RPBE on rescaled r²SCAN geometries gives diffusion of interstitial sulfur in MoSi₂ (I4/mmm) (remark: not checked against measurements) a migration barrier for diffusion within the (001) plane (without zero-point energy) of 0.92 eV and a migration barrier for diffusion within the (001) plane (with zero-point energy from r2SCAN) of 0.91 eV.

LDA predicts that polar o-ZrO₂ with 3.12% of the cations replaced by Zn and 1.56% of the O sites left vacant as compensation (uniform switching with polar-spacer interchange, (001) film, ε_biax = +2%, one quasirandom Zr₃₁ZnO₆₃ cell) (remark: the same calculation in r2SCAN+rVV10 missed its lab check; real films switch at far lower fields) has an intrinsic coercive field from the path's steepest slope (forward) of 35.1 MV/cm and an intrinsic coercive field from the path's steepest slope (backward) of 34.7 MV/cm.

RPBE//r²SCAN+rVV10 predicts that the reaction Ti(NMe2)4 → Ti(NMe2)3* + NMe2* (dissociative adsorption) on bare β-Si3N4(0001) (A_cell = 1.50 nm²) (remark: r2SCAN+rVV10 missed its lab check on barriers; a lower path may exist) has an activation barrier (from the adsorbed state) of 0.85 eV and a transition-state energy (relative to the separated reactants) of -1.46 eV.

RPBE//rev-vdW-DF2 predicts that the dissociation of adsorbed Al(CH₂CHCH₂)(CH₃) into adsorbed Al(CH₃) and CH₂CHCH₂ on the Al-terminated NiAl(100) surface (remark: this method puts whole depositions too far uphill) has a reaction energy (each species adsorbed separately) of -1.22 eV.

r2SCAN gives Te_As at the As core of the Lomer edge dislocation in GaAs (F-43m) (Burgers vector 1/2⟨110⟩, line along ⟨110⟩, glide plane (001), core structure: 5/7 ring, one defect per 16.0 Å of line) (remark: the crystal between the cell's cores is strongly sheared) a distance from Te to its nearest atom (in the bulk, charge +1) of 2.68 Å and a Löwdin charge of Te (in the bulk, charge +1) of 0.30 e.

r²SCAN ΔSCF gives an O atom (neighbours Ga at 1.86 Å (which has 4 O), Zn at 2.07 Å (5 O), Zn at 2.09 Å (4 O), In at 2.25 Å (5 O)) in amorphous In-Ga-Zn-O (In:Ga:Zn = 1:1:4) (no defects, quench #5) (remark: not checked against measurements; a learned potential made the glass) a core-level O 1s binding-energy shift (relative to its element's mean in the defect-free film) of -0.09 eV.

r2SCAN gives interstitially incorporated O close to where the Al₂O₃ film meets the 4H-SiC(0001) substrate (5.0 Å into the 4H-SiC from interface 2, the C face, (000-1), of 4H-SiC against Al2O3, bonded to 1 C + 2 Si at charge +2, bonded to 3 Si at charge -2, Fermi level at the VBM of 4H-SiC, against O2 molecules) (remark: one site in one model; not checked against measurements) a formation energy (charge +2) of 1.33 eV, a formation energy (charge +1) of 0.81 eV, a formation energy (charge 0) of 0.61 eV and a formation energy (charge -2) of 5.19 eV.

DD-r²SCAN gives Mg on Al's site next to N on O's site in α-Al2O3 (R-3c) (in its lowest form at each charge) (remark: the supercell may bias an open shell's anisotropy; not checked against measurements) a lowest principal value of the elastic dipole (positive if it expands the crystal) (charge +1, Fermi level at the valence band top) of 5.8 eV, a middle principal value of the elastic dipole (positive if it expands the crystal) (charge +1, Fermi level at the valence band top) of 14.7 eV and a highest principal value of the elastic dipole (positive if it expands the crystal) (charge +1, Fermi level at the valence band top) of 22.3 eV.

DLPNO-CCSD(T)/CBS//B3LYP-D4 plus ωB97M-V/SMD solvation predicts that Si-Si bond cleavage in Si(SiH₃)F₂-SiH₃ (a cluster model of silicon) by OH⁻ in aqueous solution (associative pathway, 2 additional explicit waters, etchant concentration 1 mol/L) (remark: this method missed its lab check) has a Gibbs energy barrier at 25 °C (largest rise from the reactants or any minimum reached first) of 40.7 kJ/mol and a log10 of the Eyring rate per bond in s⁻¹ (25 °C, 1 mol/L of etchant) of 5.7.

HSE06 on r²SCAN geometries gives an O atom (bonded to 4 In at 2.14 to 2.30 Å) in In-Zn-O in the amorphous phase (In:Zn at. ratio 5:1) (no defects, quench #6) (remark: such values missed their lab check; a learned potential made the glass) a quadrupole coupling C_Q of ¹⁷O of 1.50 MHz.

PBEsol ΔSCF on r²SCAN+rVV10 geometries gives a surface Zr atom (bonded to 6 O, and to Si of the adsorbate; 1.1 Å below the adsorbate-free surface's top heavy atom) beside the adsorbed product of the step SiCl3* → SiCl2* + Cl* (earlier: Si2Cl6 dissociates at its bond to SiCl3; SiCl3 = trichlorosilyl) on bare monoclinic ZrO2(-111) (coverage 0.75 per nm²) (remark: its lab check passed, but had no case like this; its calibration, in a metal, may not carry over; the product may have lower forms; less sure for a transition metal in a compound) a core-level Zr 3d5/2 binding energy (from the vacuum level of the adsorbate-free surface, calibrated to one measured line) of 186.01 eV.

HSE06-D3(BJ)//r²SCAN+rVV10 gives the reaction Cd* + 2 F* + 2 HCl(g) → Cd vacancy + CdCl2(g) + 2 HF(g) at a top Cd atom (originally bonded to 7 F) on CdF₂(111) slab (1.50 nm² slab cell) (remark: r2SCAN+rVV10 missed its lab check on which materials etch) an overall reaction energy per atom removed of 2.38 eV.

r2SCAN gives tantalum at the coincidence-lattice interface of iridium (111) with the nitrogen-terminated (111) face of TiN (1.02 nm² of interface per solute atom, surface cell ratio 16:13, relative rotation 13.9°, residual TiN strain 0.8% / 0.8%) (remark: not checked against measurements; an idealized interface, with no sites tried inside the TiN) a free-surface segregation energy from a substitutional site in bulk Ir (negative if bound) (solute on the TiN fracture surface) of 0.46 eV.

PBEsol ΔSCF on r²SCAN+rVV10 geometries gives a surface O atom (bonded to 2 Sn; accepting an H bond from N, accepting an H bond from O; 0.7 Å below the adsorbate-free surface's top heavy atom) beside the adsorbed product of the step (O)2Sn(NMe2)2* + H2O → (O)2Sn(NMe2)(OH)* + HNMe2 (earlier: Sn(NMe2)4 binds at O-H and loses NMe2 as HNMe2, then the grafted group loses NMe2 as HNMe2 to another O-H) on hydroxylated rutile SnO₂(110) with surface densities of 4.7 terminal and 4.7 bridging OH per nm² (adsorbate coverage of 0.78 per nm²) (remark: its lab check passed, but had no case like this; one NMe2 had taken a further hydrogen beforehand, which the equation doesn't show; the product may have lower forms) a core-level O 1s binding energy (from the vacuum level of the adsorbate-free surface, calibrated to one measured line) of 535.51 eV and a core-level O 1s binding-energy shift (relative to the substrate's own line) of -0.43 eV.

ωB97X-D3(BJ) gives the transition state of the gas-phase protolysis MoO2(acac)2 + HI → MoO2(acac)I + Hacac (singlet path; Hacac: acetylacetone (enol), acac: acetylacetonate) a magnitude of the imaginary frequency of 34 cm-1 and a total Hirshfeld charge on the first reactant's atoms of 0.40 e.

r2SCAN gives an H atom (of a hydroxyl; nearest O at 0.973 and 2.21 Å; its O has Zn at 2.06 Å (which has 4 O), Zn at 2.15 Å (4 O), In at 2.25 Å (6 O)) at interstitial H (charge +1; as a hydroxyl; nearest metals Zn at 2.4 Å, Zn at 2.5 Å, In at 2.6 Å, Ga at 2.6 Å and Ga at 2.8 Å) in amorphous In-Ga-Zn oxide (In:Ga:Zn = 4:1:1) (remark: such values missed their lab check, which had only other elements; a learned potential made the glass) a quadrupole coupling C_Q of ²H of 0.279 MHz and a field-gradient asymmetry η of 0.02.

r2SCAN gives O on C's site at the C core of the 90° Shockley partial in SiC (F-43m) (Burgers vector 1/6⟨112⟩, line along ⟨110⟩, glide plane (111), core structure: glide set, with the double-period reconstruction, one defect per 12.3 Å of line) (remark: this method missed its lab check in Si) a binding energy to the dislocation (positive if they attract, Fermi level 0.52 eV above the valence band) of 1.51 eV and a binding energy to the dislocation (positive if they attract, Fermi level 1.72 eV above the valence band) of 3.59 eV.

harmonic transition-state theory on rev-vdW-DF2 predicts that the reaction SiH2I2* → SiH2I* + I* on Mo(111) (remark: this method missed its lab check on barriers; it probably has a faster way to split; the saddle is mainly another motion than the bond's breaking; a reactant or product has no intact minimum; further bonds break past the saddle) has a log10 of the forward rate constant in s⁻¹ (200 °C) of 12.6, a log10 of the forward rate constant in s⁻¹ (300 °C) of 12.6 and a log10 of the forward rate constant in s⁻¹ (400 °C) of 12.6.

r2SCAN predicts that Al on Si's site with added H near the interface of nitrided SiO2 on the polar faces of 4H-SiC (nitrided SiO₂/4H-SiC interface 1 (Si face, (0001)), 0.5 Å into the 4H-SiC) (remark: one site in one model; its depth differs with its charge; the same calculation in HSE06 missed its lab check) has a transition level above valence band of 4H-SiC (0/-2) of 1.77 eV.

r²SCAN on r²SCAN+rVV10 geometries gives an N atom (in C6H17HfN2O; bonded to 2 C and Hf; accepting an H bond from O; one of 2 alike) of the adsorbed product of the step O-Hf(NEtMe)3* + H2O → O-Hf(NEtMe)2(OH)* + HNEtMe (earlier: Hf(NEtMe)4 binds at O-H and loses NEtMe as HNEtMe) on hydroxylated hexagonal La2O3(0001), with 10.0 OH per nm² (coverage 0.83 per nm²) (remark: one of several forms of this termination; the surface is metastable, as it has a lower form; the product may have lower forms) a Bader charge of N (ground state) of -1.30 e and a range of the initial-state N 1s shifts over the like atoms (highest less lowest) of 0.28 eV.

RPBE//rev-vdW-DF2 gives Sc(Me-amd)Cp2 adsorbed on Al/Sc-terminated Al3Sc(111) precovered with 6.9 H per nm² (2.03 nm² cell, Me-amd: N,N'-dimethylacetamidinate) (remark: the same calculation in rev-vdW-DF2 missed its lab check on clean surfaces; the search may have missed a lower arrangement of the layer) an adsorption energy (negative if bound) of 0.34 eV and a change in adsorption energy from the clean surface (positive if weaker) of 0.20 eV.

HSE06 on r²SCAN geometries gives a Zn atom (bonded to 4 O; 3.38 Å from the defect) at an O vacancy holding one H (charge +1; as H on metal; the missing O was bonded to 3 Ga; nearest metals Ga at 1.7 Å, Ga at 2.1 Å, Ga at 3.0 Å, Ga at 3.0 Å and Zn at 3.1 Å) in Ga-Zn-O in the amorphous phase (Ga:Zn at. ratio 2:1) (remark: such values missed their lab check; a learned potential made the glass) a quadrupole coupling C_Q of ⁶⁷Zn of 23.1 MHz.

binary-encounter-Bethe (BEB) theory on G0W0 levels//ωB97X-D3(BJ) predicts that gaseous Ta(OEt)2 (name: diethoxotantalum) (remark: not checked against measurements; a ground state's spin is unsure) has an electron-impact ionization rate coefficient (Maxwellian electrons, kT = 2 eV) of 2.1e-15 m³/s, an electron-impact ionization rate coefficient (Maxwellian electrons, kT = 3 eV) of 9.8e-15 m³/s, an electron-impact ionization rate coefficient (Maxwellian electrons, kT = 5 eV) of 4.3e-14 m³/s and an electron-impact ionization rate coefficient (Maxwellian electrons, kT = 10 eV) of 1.8e-13 m³/s.

ωB97M-V/C-PCM//B3LYP-D4 gives the aqueous cleavage of the Sc-N bond of Sc(OH)2(H2O)-NHSc(OH)2(H2O) (a cluster model of ScN) by HCl (3 further explicit waters, etchant at 1 mol/L, its parts already together, a path on which the metal first binds the new group) (remark: this method missed its lab check; includes the metal's uptake of water; the metal may hold too few waters; forms with a further bridge, which can be much lower, were left out) a Gibbs energy of the first transition state relative to the separated reactants (Sc-Cl forms, 25 °C) of -117.3 kJ/mol and a Gibbs energy of the product complex relative to the separated reactants (25 °C) of -221.3 kJ/mol.

r2SCAN gives Cu diffusion in the Σ9 symmetric tilt grain boundary of fcc Ir with (221) boundary plane and [1-10] tilt axis (remark: this method missed its lab check) a migration barrier of the pair of substitutional Cu and a vacancy on Ir sites (along [1-10]) of 1.45 eV, a migration barrier of the pair of substitutional Cu and a vacancy on Ir sites (along [11-4]) of 1.69 eV, a migration barrier of the Cu interstitial or interstitialcy (along [1-10]) of 1.19 eV and a migration barrier of the Cu interstitial or interstitialcy (along [11-4]) of 3.18 eV.

HSE06 gives N on O's site with added F near the interface of amorphous SiO2 on amorphous InGaZnO4 (model 2) (1.5 Å into the amorphous InGaZnO4 from interface 1) (remark: one site in one model; includes a wider rearrangement of the stack; an unsure charge correction; its depth differs with its charge; not checked against measurements) a binding energy (positive if bound) relative to a free F atom (Fermi level at the VBM of amorphous InGaZnO4) of 1.42 eV and a binding energy (positive if bound) relative to a free F atom (Fermi level at mid-gap of amorphous InGaZnO4) of 2.73 eV.

rev-vdW-DF2 gives the reaction Al(N(CH₃)₂)3* + ZrCl₄* → Al(N(CH₃)₂)3Cl* + ZrCl₃* on Al-terminated D023-ZrAl₃(110) (remark: this method puts whole depositions too far uphill) a reaction energy (each species adsorbed separately) of 0.87 eV.

LDA predicts that a bilayer of GaSe-type Ga2SeTe (Te-Ga-Ga-Se from the bottom) on SnSe2 in AbC BaaB stacking (sites lettered from the bottom, anions in capitals, strained to a common lattice) (remark: not checked against measurements; rough, as the gap is nearly or fully closed) has an energy relative to AbC AccA stacking of 22.83 meV per unit cell, an interlayer spacing between the facing atomic planes of 3.090 Å, an electrostatic potential step (vacuum above minus below) of 112.0 mV, an interlayer shear mode of rigid layers of 14.6 cm-1 and an interlayer breathing mode of rigid layers of 25.1 cm-1.

transition-state theory on RPBE//r²SCAN+rVV10 predicts that the etch step SF4(g) → 2 F (each on 1 In) + SF2 (on 1 P) (SF4 breaking its S-F bond) on bare InP(110) (1.47 nm² cell) (remark: not checked against measurements; the saddle may be that of another motion) has a log10 of the rate of crossing the barrier in s⁻¹ (from the gas at 1 Torr, per free site, 250 °C) of -1.2, a log10 of the rate of crossing the barrier in s⁻¹ (from the gas at 1 Torr, per free site, 600 °C) of -0.2 and a log10 of the rate constant of crossing the barrier in s⁻¹ (from the start of the path, 25 °C) of 8.2.

r2SCAN predicts that an O atom (bonded to 3 Ga; 3.76 Å from the defect) at an O vacancy holding one H (charge +1; as H on metal; the missing O was bonded to 1 In and 2 Ga; nearest metals Ga at 1.9 Å, In at 2.3 Å, Ga at 2.8 Å, In at 3.5 Å and In at 3.6 Å) in In-Ga-O in the amorphous phase (In:Ga at. ratio 1:1) (remark: such values missed their lab check; a learned potential made the glass) has a quadrupole coupling C_Q of ¹⁷O of 4.92 MHz and a field-gradient asymmetry η of 0.65.

r2SCAN gives the chlorine-zinc pair (Cl_{O}–Zn_{Cu}) in cuprite Cu₂O (charge 0, atom: Zn with 1 O at 1.92 Å and 2 Cu at 2.36 to 2.37 Å, part of the defect) a Bader charge of Zn (ground state) of 0.47 e.

RPBE ΔSCF on r²SCAN+rVV10 geometries gives an N atom (in C2H6N; bonded to 2 C, and to 2 Co of the surface) of the adsorbed product of the step Ti(NMe2)4 → Ti(NMe2)3* + NMe2* on bare Co(0001) (coverage 1.19 per nm²) (remark: its lab check passed, but had no case like this; the product may have lower forms) a core-level N 1s binding energy (from the Fermi level, calibrated to one measured line) of 398.06 eV.